First-principles data

With DFT (PBEsol), we obtain for ordered Mg0.5Hg0.5O in R-3m, No. 166 a total (electronic + ionic) dielectric constant of 9.
With DFT (LDA), we obtain for ZrTaSi in P-62m a DOS within ~0.2 eV of EF of 0.926 states/eV per atom.
With PBEsol+D3(BJ), we obtain for ordered Sn0.5Si0.5O2 in I-4, No. 82 (+4.5% biaxial strain in the (001) plane) a theoretical electronic band gap of 3.6 eV.
With DFT (PBEsol), we obtain for Cu4Pt in C2/m, No. 12 (remark: doubtful: it relaxed to a cell whose proportions differ from the given one's by over 8%) a resistivity ρ at 300 K of 3 μΩ·cm.
Calculations on CuPS3 in P42/mnm, No. 136 (+1.2% uniaxial strain along [001]) with DFT (PBEsol) (remark: without LO-TO splitting) yield an ω_max(Γ) of 558 cm⁻¹.
Calculations on SbS in P-3m1, No. 164 with HSE06+D3(BJ) yield a theoretical electronic band gap of 0.0 eV.
Calculations on InAl2N3 in P3m1, No. 156 (+2.25% biaxial strain in the (10-10) plane) with r2SCAN+D4 (remark: doubtful) yield an ε∞ (isotropic average) of 5.284 and a mean long-wavelength refractive index of 2.299.
Calculations on L12 Ag3In with DFT (r2SCAN) yield a lowest optical-branch frequency at the BZ center (negative for an imaginary mode) of 89.33 cm⁻¹, an electron-phonon mass enhancement parameter λ of 0.361 and an electronic MFP λe (T = 300 K) of 16.65 nm.
With PET-OMat-S (machine-learned potential), we obtain for Ti4ZnC2Sb in P-6m2, No. 187 a Hill shear modulus of 64.83 GPa, a VRH-averaged elastic modulus E of 164.2 GPa, an elastic stiffness c11 of 226.1 GPa, an elastic stiffness c12 of 84.91 GPa, an elastic stiffness c13 of 63.97 GPa and an elastic stiffness c33 of 185.0 GPa.
With AM05, we obtain for TaW4N5 in Amm2 a DOS within ~0.2 eV of EF of 0.427 states/eV per atom.
Calculations on Pd2Au2Zn in I4/mmm, No. 139 with PET-OMat-S (machine-learned potential) yield a Hill shear modulus of 35.87 GPa, a VRH-averaged elastic modulus E of 99.22 GPa, an elastic stiffness c11 of 175.0 GPa, an elastic stiffness c12 of 112.2 GPa, an elastic stiffness c13 of 133.2 GPa and an elastic stiffness c33 of 166.1 GPa.
Experiment gives unstrained LaCuOSe (P4/nmm) a band gap of 2.8 eV (direct). Calculations on LaCuOSe in P4/nmm, No. 129 (on the lattice of LaCuOTe) with hybrid DFT (HSE06) yield a theoretical electronic band gap of 2.1 eV.